{"compound": "amorphous InGaZnO4 (a-InGaZnO4)", "system": "O atom (bonded to 1 In and 2 Ga; 2.73 Å from the defect) at an O vacancy holding one H (charge -1; as H on metal; the missing O was bonded to 1 In, 2 Ga and 1 Zn; nearest metals Zn at 1.8 Å, Ga at 2.2 Å, Ga at 2.4 Å, In at 2.5 Å and Ga at 2.9 Å)", "method": "r2SCAN meta-GGA", "remark": "not checked against measurements; a learned potential made the glass; it may ionize in a larger cell; metals trap two of the electrons, and in HSE06 such forms are almost never as stable as charge +1; includes a lasting rearrangement of the glass; without the cell's charged background, about 0.2 eV higher per unit of positive charge; with the core hole its sign may differ", "initial-state O 1s binding energy relative to the average for oxygen in the defect-free film [eV]": 0.24, "defect-induced initial-state shift in the O 1s binding energy of the same atom [eV]": 0.01}
{"compound": "adsorbed CO on the aluminum-terminated (001) surface of θ-phase CuAl2 precovered by 10.9 oxygen atoms per square nanometer", "system": "supercell area of 1.46 nm²", "method": "optB88-vdW//rev-vdW-DF2", "remark": "the same calculation in rev-vdW-DF2 missed its lab check on clean surfaces; the surface itself rearranges; the layer rearranges into a higher form than its reference, and a lower one may exist; an adsorbed state may be short-lived; the layer has a lower arrangement that the search missed; may include a further rebuilding of the surface", "chemisorption or physisorption energy (negative if bound) [eV]": -1.25, "adsorption energy difference from the bare surface (positive if weaker) [eV]": -0.38}
{"compound": "tetragonal HfSiO4", "space_group": "I4_1/amd", "system": "vacancy–vacancy defect pair (v_Si–v_O), charge -3, spin 1/2, about Cs symmetry, nucleus: Si with 4 O at 1.62 Å, 3.64 Å from the atom with the most spin", "method": "HSE06 hybrid DFT", "remark": "the isotropic part lacks core polarization", "²⁹Si A-tensor principal component of least magnitude [MHz]": -19.0, "²⁹Si A-tensor principal component of second-largest magnitude [MHz]": -19.0, "largest-magnitude principal value of the ²⁹Si hyperfine tensor [MHz]": -21.9}
{"compound": "a-HfO2 (6.7 OH/nm²)", "system": "N atom (bonded to 2 C and Hf; accepting an H bond from O) of intact adsorbed HfCp(NMe2)3, adsorption density 0.84 nm⁻²", "method": "PBEsol ΔSCF on r²SCAN+rVV10 geometries", "remark": "not checked against measurements; one small patch, and a learned potential made the glass; at best metastable, as a reacted form is lower; a bond of the surface opens", "binding-energy shift of the N 1s photoelectron line from that of N with 2 C and one Hf as bonded neighbours in the gaseous HfCp(NMe2)3 precursor [eV]": -0.16}
{"compound": "a-InGaZnO (In:Ga:Zn = 2:2:1)", "system": "O atom (bonded to 1 In, 1 Ga and 1 Zn; 2.29 Å from the defect) at interstitial H (charge +1; as a hydroxyl; nearest metals In at 2.6 Å, In at 2.8 Å, In at 2.9 Å, In at 3.0 Å and Ga at 3.1 Å)", "method": "r2SCAN meta-GGA", "remark": "not checked against measurements; a learned potential made the glass; without the cell's charged background, about 0.2 eV higher per unit of positive charge; with the core hole its sign may differ", "initial-state O 1s binding energy relative to the average for oxygen in the defect-free film [eV]": 0.22, "defect-induced initial-state shift in the O 1s binding energy of the same atom [eV]": 0.25}
{"compound": "free-standing (101) slab of tetragonal (P42/nmc) ZrO2 with 5 cation layers", "system": "3.6 × 3.6 × 5.2 Å cell setting, each surface with 1 × (2 N in place of 3 O) per 45 Å² cell", "method": "r²SCAN+rVV10", "remark": "not checked against measurements", "ΔE_bulk of the parent phase relative to the m-phase (P21/c) [meV per cation]": 60.9}
{"compound": "diffusion of the Mo vacancy along the coincidence interface of tetragonal MoSi2(110) with Si-terminated 3C-SiC(111)", "system": "4:9 coincidence cell, rotation angle 0.1°, SiC strained by -2% and -2.3%", "method": "GGA-PBEsol", "remark": "the same calculation in r2SCAN missed its lab check; an idealized interface; may depend on the cell's width", "energy change on moving the defect from bulk MoSi2 to the boundary (negative if energetically favourable) [eV]": -1.30}
{"compound": "gas-phase YBr2(NH2) fragmentation yielding YBr2 and NH2", "method": "CCSD(T)//ωB97X-D3(BJ)", "remark": "not checked against measurements", "BDE(0 K) [eV]": 4.38}
{"compound": "Cd-doped m-ZrO2 (P21/c), 3.12 cat% Cd, with 1.56% compensating O vacancies", "system": "σ = 0, single SQS configuration, Zr31CdO63", "method": "r²SCAN+rVV10", "lattice parameter β of the monoclinic cell [degrees]": 99.3, "volume/cation [Å3]": 35.17}
{"compound": "an adlayer of atomic Cl on Si-terminated PtSi(011) (axes b < a < c)", "system": "1.58 nm² cell", "method": "rev-vdW-DF2", "work function of the adsorbate-covered surface at 0.6 per nm² [eV]": 5.14, "average Bader charge per adsorbate at a coverage of 0.6 nm⁻² [e]": -0.72, "work function of the adsorbate-covered surface at 2.5 per nm² [eV]": 5.34, "average Bader charge per adsorbate at a coverage of 2.5 nm⁻² [e]": -0.71, "work function of the adsorbate-covered surface at 3.8 per nm² [eV]": 5.43, "average Bader charge per adsorbate at a coverage of 3.8 nm⁻² [e]": -0.71}
{"compound": "amorphous SiO2 with 4.1 OH per nm²", "system": "reaction O-[C4H12NSi]* + WF6 → O-WF5* + [C4H12NSi]F at a full inhibitor layer of bis(dimethylamino)dimethylsilane (bound by SiMe2(NMe2)2 + H* → SiC4H12N* + C2H7N; 2.1 per nm²), less one molecule per cell,, 1.45 nm² cell, gas at 10 Pa", "method": "transition-state theory on r²SCAN+rVV10", "remark": "not checked against measurements; one patch of a glass that a learned potential made; the reference layer relaxed to a lower form; the slab has a lower form; with estimated vibrations", "log10 of the pre-exponential factor for the reaction from the adsorbed state in s⁻¹ at 400 °C": 11.2, "lg(k/s⁻¹) for the reaction starting from the adsorbed state, 400 °C": -3.3}
{"compound": "amorphous Ga-Zn mixed oxide with a molar Ga-to-Zn ratio of 2:1", "system": "Ga atom (neighbours O at 1.83, 1.88, 2.03 and 2.20 Å; nearest metal Ga at 2.74 Å; 1.86 Å from the defect) at an O vacancy (charge +1; the missing O was bonded to 3 Ga; nearest metals Ga at 1.6 Å, Ga at 1.9 Å, Ga at 2.1 Å, Zn at 3.2 Å and Ga at 3.2 Å)", "method": "LAK on r²SCAN geometries", "remark": "a learned potential made the glass; this form is never the stable one in HSE06", "local s spin magnetization inside the PAW sphere [electrons]": 0.072, "atomic p spin population (PAW sphere) [electrons]": 0.064, "local d spin magnetization in the PAW sphere [electrons]": 0.007}
{"compound": "V_O+2H complex in a-GaZnO (Ga:Zn = 1:2)", "system": "averaged over sites, E_F = CBM, ½O2 and ½H2 references", "method": "HISS", "remark": "a learned potential made the glass; not checked against measurements", "E^f (q = +2) [eV]": 4.66, "E^f (q = 0) [eV]": 3.84}
{"compound": "pristine Co(0001)", "system": "ordered monolayer of the sulfonic acid C4H10O3S (R-SO3H → RSO3* + ½ H2, R = butyl), areal density 3.81 nm⁻², 1-molecule supercell", "method": "r²SCAN+rVV10 on rev-vdW-DF2 geometries", "remark": "this kind of calculation missed its lab check; such changes were mostly too negative", "Φ_coated − Φ_uncoated [eV]": -0.60}
{"compound": "the aqueous oxidation of the Ge-H bond of Ge(SiH3)2(OH)-H (a cluster model of SiGe) by H2O2", "system": "3 further explicit waters, etchant at 1 mol/L, one-step oxidation", "method": "ωB97M-V/SMD//B3LYP-D4", "remark": "this method missed its lab check; B3LYP-D4 and ωB97M-V disagree, so the saddle may be misplaced; probably too high, as this functional overestimates saddles with a long O-O bond; ωB97M-V's barriers for Ge and SiGe are far above those from measured etch rates", "in vacuo electronic energy contribution to the free energy of activation at 25 °C [kJ/mol]": 49.5, "ΔΔG‡_solv (continuum model, 25 °C) [kJ/mol]": 58.1, "ΔZPE term of the free-energy barrier ΔG‡ at 25 °C [kJ/mol]": -4.7, "ΔH_therm contribution to ΔG‡(25 °C) [kJ/mol]": 1.0, "-TΔS term in the Gibbs free energy barrier at 25 °C [kJ/mol]": 50.1}
{"compound": "regular hafnium-oxygen bond near the interface of amorphous HfO2 on amorphous In3GaZn2O8", "system": "1.7 Å into the amorphous HfO2 from interface 2, total charge 0, reaction: Hf-O + H2 → Hf-H + H-O", "method": "HSE06 hybrid DFT", "remark": "one path at one site in one model; not checked against measurements", "ΔE_IS vs. neutral site + H2(g) [eV]": 0.91, "TS energy referenced to the separated reactants, neutral site and gas-phase H2 [eV]": 2.07, "energy of the reaction-path end point relative to the neutral site and H2 at infinite separation [eV]": 1.48}
{"compound": "the reaction CH3CCHC(CH3)O* → CH3CCHC(CH2)O* + H* on Mo(110)", "method": "harmonic transition-state theory on RPBE//rev-vdW-DF2", "log10 of the forward rate coefficient in s⁻¹ at 200 °C": 6.3, "log10 of the forward rate coefficient in s⁻¹ at 300 °C": 7.4, "log10 of the forward rate coefficient in s⁻¹ at 400 °C": 8.1, "lg(k_rev/s⁻¹) at 300 °C, site-normalised, unit coverages": 3.7}
{"compound": "Cu2O(100) model of the Cu native oxide, with 5.6 bridging OH sites per nm²", "system": "reaction [C4H9O3P]H* + Hf(NMe2)4 → [C4H9O3P]Hf(NMe2)3* + HNMe2 (Hf(NMe2)4 = tetrakis(dimethylamido)hafnium) at a full inhibitor layer of butylphosphonic acid (bound by BuPO3H2 + OH* → PC4H10O3* + H2O; 5.6 per nm²), lateral cell area 1.43 nm², under 10 Pa of gas", "method": "transition-state theory on optB88-vdW//r²SCAN+rVV10", "remark": "not checked against measurements; from a constrained structure, not a true saddle; with estimated vibrations", "Arrhenius E_a of the reaction from the adsorbed state at 250 °C [eV]": 5.65, "lg(k/s⁻¹) for the reaction starting from the adsorbed state, 250 °C": -44.5, "log10 of the reactive uptake coefficient at 250 °C": -57.4}
{"compound": "third TS in the Si-N bond-breaking reaction between HF2⁻(aq) and the SiBN model cluster Si(OH)3-NHBH2", "system": "3 further explicit waters, etchant at 1 mol/L, associative path; at this point: Si-N breaks", "method": "ωB97M-V/SMD//B3LYP-D4", "Wiberg bond order between the central Si and the leaving N": 0.19, "charge of the central Si in Knizia's intrinsic atomic orbital scheme [e]": 1.96, "IAO charge q(N) of the leaving atom [e]": -0.82}
{"compound": "the gas-phase dissociation HfEtCl → HfCl + C2H5", "method": "ωB97M-V//ωB97X-D3(BJ)", "remark": "not checked against measurements; the spin-orbit correction may lower a closed shell slightly too much", "BDE(0 K) [eV]": 2.90}
{"compound": "a-InGaZnO (In:Ga:Zn = 3:2:1)", "system": "In atom (neighbours O at 2.07, 2.09, 2.14, 2.14 and 2.23 Å; nearest metal Ga at 3.11 Å; 4.77 Å from the defect) at an O vacancy (charge +1; the missing O was bonded to 1 In, 1 Ga and 2 Zn; nearest metals Ga at 1.9 Å, Zn at 2.2 Å, Zn at 2.2 Å, In at 2.4 Å and In at 3.5 Å)", "method": "r2SCAN meta-GGA", "remark": "a learned potential made the glass; it may ionize in a larger cell; this form is never the stable one in HSE06", "local s spin magnetization inside the PAW sphere [electrons]": 0.003, "atomic p spin population (PAW sphere) [electrons]": 0.003, "local d spin magnetization in the PAW sphere [electrons]": 0.002}
{"compound": "absorbed moisture (a single H2O, molecular or as two -OH groups) in amorphous indium-gallium-zinc oxide with a metal atom ratio of 2:3:1", "system": "at a site beside a void where it rests at charge 0 as two hydroxyls, with O bonded to Zn at 2.03 Å, In at 2.17 Å, In at 2.49 Å, and O bonded to Zn at 2.00 Å, In at 2.18 Å, In at 2.29 Å", "method": "DD-PBE0", "remark": "a learned potential made the glass; not checked against measurements, and a related check on crystals missed; one site in one model", "energy of the hydroxyl pair with respect to the undissociated molecule [eV]": -0.79}
{"compound": "isolated neutral Ca–Cs diatomic system", "system": "zero of energy at infinitely separated atoms, lowest electronic state obtained", "method": "scalar-relativistic PBE0", "remark": "not checked against measurements", "pair interaction energy at an interatomic distance of 2 Å [eV]": 8.217, "pair interaction energy at an interatomic distance of 2.2 Å [eV]": 4.790, "pair interaction energy at an interatomic distance of 2.4 Å [eV]": 2.944, "pair interaction energy at an interatomic distance of 2.6 Å [eV]": 1.915, "pair interaction energy at an interatomic distance of 2.8 Å [eV]": 1.285, "pair interaction energy at an interatomic distance of 3 Å [eV]": 0.865}
{"compound": "pristine Rh(111)", "system": "surface Rh atom (bonded to 9 Rh, and to Cl of the adsorbate; level with the adsorbate-free surface's top heavy atom; one of 3 alike) beside the adsorbed product of the step TiCl4 → TiCl3* + Cl*, adsorption density 1.01 nm⁻²", "method": "r²SCAN ΔSCF on r²SCAN+rVV10 geometries", "remark": "its lab check passed, but had no case like this; the product may have lower forms", "Fermi-referenced Rh 3d5/2 XPS binding energy calibrated to a single measured peak [eV]": 306.91, "Rh 3d5/2 CLS relative to the substrate component [eV]": -0.31, "Rh 3d5/2 CLS in the initial-state approximation, relative to the substrate peak [eV]": -0.38, "screening component of the substrate-referenced rhodium 3d5/2 binding-energy shift [eV]": 0.07}
{"compound": "ZnEt2 adsorbed on fluorinated bixbyite In2O3(111), with 3.4 bridging F per nm²", "system": "coverage 0.56 per nm², reacted: split into ZnC2H5 (on F and O) and C2H5 (on O), 1 Zn-C bond opened", "method": "rev-vdW-DF2//r²SCAN+rVV10", "remark": "not checked against measurements; electrons probably enter the slab's conduction band, so it's sensitive to the cell and method; other products may be lower", "energy of reactive adsorption from the gas phase, negative for exothermic adsorption [eV]": -1.76}
{"compound": "cubic BeSe", "space_group": "F-43m", "system": "three-layer twin on (111), two-interface total", "method": "r2SCAN meta-GGA", "remark": "not checked against measurements", "planar fault energy [mJ/m²]": 35.2, "unrelaxed fault energy [mJ/m²]": 37.1}
{"compound": "oxygen vacancy defect in an amorphous ZrO2 capacitor with top and bottom Pt(111) electrodes", "system": "interface 1, 2.1 Å from the electrode's outermost plane, site bonded to 1 Pt and 3 Zr, 9.9×10¹³ /cm²", "method": "HSE06 hybrid DFT", "remark": "one site in one model; includes a wider rearrangement of the stack; run without spin; not checked against measurements", "E^f at E_F of the metal electrode, vs. O2 molecules [eV]": 1.54, "scavenging energy for moving this site's O to an interstitial site inside the electrode (negative = favourable) [eV]": 2.43, "ΔE for O transfer from this site to the nearest interface (negative = exothermic) [eV]": 0.15}
{"compound": "*SiH4 → *SiH3 + *H on Ir(111) predosed with silicon to 7.8 atoms nm⁻²", "system": "supercell area of 1.03 nm²", "method": "r²SCAN+rVV10//rev-vdW-DF2", "remark": "not checked against measurements", "surface reaction energy ΔE, each adsorbate in its own cell [eV]": -1.31}
{"compound": "a-InGaZnO (In:Ga:Zn = 2:1:3)", "system": "O atom (bonded to 3 In and 1 Zn; 2.70 Å from the defect) at interstitial H (charge -1; as H on metal; nearest metals Zn at 1.6 Å, Zn at 1.9 Å, Zn at 2.1 Å, Zn at 2.3 Å and Zn at 3.0 Å)", "method": "HSE06 on r²SCAN geometries", "remark": "such values missed their lab check; a learned potential made the glass; usually not the lowest form at this charge", "¹⁷O quadrupolar coupling constant C_Q [MHz]": 1.83}
{"compound": "orthorhombic V2Nb4Si5", "space_group": "Ibam", "system": "r²SCAN geometry, c < a < b setting", "method": "r²SCAN + Boltzmann transport with a constant mean free path", "remark": "this method missed its lab check; the bands' parts of the mean Hall coefficient nearly cancel, so unequal scattering could change even its sign", "Hall carrier density at 295 K from the absolute value of the average Hall coefficient [×10²² cm⁻³]": 4.48, "ratio of Hall mobility to mean free path (in nm) at 295 K [cm²/Vs]": 0.703}
{"compound": "CH2CHO adsorbed on the W(110) surface", "method": "rev-vdW-DF2", "total net Bader charge summed over the adsorbate atoms [e]": -1.10, "ΔΦ upon adsorption (1 adsorbate per 1.14 nm²) [eV]": -0.39, "highest harmonic vibrational frequency of the adsorbate [1/cm]": 3047}
{"compound": "F-decorated O vacancy near the interface of amorphous HfO2 on amorphous InGaZnO4", "system": "a-InGaZnO4 side of interface 1, d = 6.3 Å", "method": "HISS", "remark": "one site in one model; a nearby site is lower; a lower state of another sort isn't counted; a lower structure may be missing; not checked against measurements", "defect passivation energy, F2 molecule reference, mid-gap Fermi level of amorphous InGaZnO4 (negative = energy released) [eV]": -3.41, "defect passivation energy using HF precursor, 1/2 H2 released, mid-gap Fermi level of amorphous InGaZnO4 (negative = energy released) [eV]": -0.37}